crystal; method; remark; result
LaPd3 (100) on top of NaBr (100); r²SCAN+rVV10; this method failed a lab check: work of separation; interfacial work of separation 0.779 J/m2
La0.5Y0.5ScO3–PbHf0.5Ti0.5O3 heterointerface, strained to La0.5Y0.5ScO3 (001); a dielectric-dependent hybrid+SOC; this method failed a lab check: barrier for electrons; conduction-band edge of the second layer above that of the first layer -2.09 eV